DFT results

Ca3LaGe2 (calcium lanthanum germanide) (Pmc21, No. 26), (110) slab, d_slab = 8.5 Å
functional: r2SCAN+D3(BJ)-ATM
work function φ: 3.12 eV